Calculated properties

crystal  space group  system  functional  remark  ⁷³Ge principal hyperfine coupling constant of smallest magnitude [MHz]  germanium-73 hyperfine tensor eigenvalue with the middle absolute value [MHz]  principal component of A(⁷³Ge) with the largest absolute value [MHz]
alpha-Ge  -  Cd_{Ge} center, at the measured lattice, charge -1, spin 1/2, about Cs symmetry, nucleus: Ge with 3 Ge at 2.42 to 2.43 Å and 1 Cd at 2.51 Å, 4.15 Å from the atom with the most spin  hybrid DFT (HSE06)  probably depends on the cell's size; sensitive to the k-mesh; rough, as it's sensitive to the k-mesh; the isotropic part lacks core polarization  3.19  3.97  4.11
tetragonal GeO2  -  Cd_{Ge} center, charge -1, spin 1/2, about D2h symmetry, nucleus: Ge with 6 O at 1.85 to 1.91 Å, 3.45 Å from the atom with the most spin, mean of 4 alike  hybrid DFT (HSE06)  the isotropic part lacks core polarization  3.72  4.09  4.16
wurtzite AlN  P63mc  Ge on Al's site next to Ge on Al's site, charge -1, spin 1/2, about Cs symmetry, nucleus: Ge with 3 N at 2.02 to 2.04 Å, part of the defect, 2.81 Å from the atom with the most spin  hybrid DFT (HSE06)  this charge is never the stable one; the isotropic part lacks core polarization  -92.0  -94.6  -107
beta-Si3N4  -  Ge_{Si}–Ge_{Si} pair, charge -1, spin 1/2, about C1 symmetry, nucleus: Ge with 4 N at 1.81 to 1.83 Å, part of the defect, 3.2 Å from the atom with the most spin  hybrid DFT (HSE06)  this charge is never the stable one; the isotropic part lacks core polarization  0.10  0.13  -0.34
zinc blende SiGe  -  W_{i} center, an ordered alloy, charge +1, spin 1/2, about C3v symmetry, nucleus: Ge with 4 Si at 2.40 Å, 4.92 Å from the atom with the most spin  hybrid DFT (HSE06)  sensitive to the k-mesh; the isotropic part lacks core polarization  -19.3  -19.3  -32.3